{"formula": "Ba5P4(001) surface", "sg": "Cmce", "case": "8.3 Å thick layer", "xc": "HSE12s", "VBM depth below vacuum [eV]": 2.4}
{"formula": "SiAs", "case": "neutral vacant Si site (Va_Si) (site 3 of 3) in a sheet, 36-atom simulation cell", "xc": "mBEEF", "VBM depth below vacuum [eV]": 5.4}
{"formula": "Cd2SnS2Se", "sg": "P3m1", "case": "(11-20) surface, 9.9 Å film", "xc": "HISS", "VBM depth below vacuum [eV]": 5.1}
{"formula": "Hf3PtS8", "case": "sheet", "xc": "r2SCAN", "VBM depth below vacuum [eV]": 6.6}